First-principles data

Ru(10-10) + 13.1 S/nm² (adsorbed on the bare surface), 0.92 nm² slab cell by r2SCAN+rVV10 (remark: a rebuilt layer, which a real surface needn't reach; r2SCAN+rVV10's magnetism here may be an artefact) -> number of broken back bonds in the cell 16
4H-SiC(0001) with 1 ML of OH atop the surface Si atoms, gain peak (mostly the antisymmetric C-H stretch of CH3 bonded to N; the highest in wavenumber of 3 such) in the infrared difference spectrum (after less before, reacting groups only, field normal to the surface, 20 cm-1 line width) of the step O-H* + Hf(NMe2)4 → O-Hf(NMe2)3* + HNMe2, 1.0 nm² per periodic cell by r2SCAN+rVV10 (remark: not checked against measurements; an idealized termination; the product may have lower forms) -> infrared intensity gained (per cell, as that of one line of the same height) 4.9 km/mol